Computed values

orthorhombic InSc2Hf6 (Immm) | LDA (remark: doubtful: it includes the strain energy of another functional's geometry) | energy of mixing from Sc8In and Hf8In in the I4/mmm structure: 16.49 meV/atom